Computed values

interstitial H near the interface of SiO2 on the polar faces of Al0.25Ga0.75N, 3.4 Å into the Al0.25Ga0.75N from interface 1, the metal face, (0001), of Al0.25Ga0.75N against SiO2, bonded to 1 N at charge +1, bonded to 2 Al + 1 Ga at charge -1 | HISS (remark: one site in one model; its depth differs with its charge; the same calculation in HSE06 missed its lab check) | +1/-1 CTL relative to the Al0.25Ga0.75N VBM 3.24 eV
interfacial N dangling bond backed by two Al and one Ga, with F added, in Si3N4 on the polar faces of Al0.25Ga0.75N, 1.0 Å into the Al0.25Ga0.75N from interface 2, the N face, (000-1), of Al0.25Ga0.75N against Si3N4 | hybrid DFT (HSE06) (remark: one site in one model; a lower structure may be missing; the passivant doesn't stay bonded at the defect; the defect moves or rebonds away from this site; a nearby site is lower; a lower state of another sort isn't counted; its depth differs with its charge; this method missed its lab check) | 0/-1 CTL relative to the Al0.25Ga0.75N VBM 1.40 eV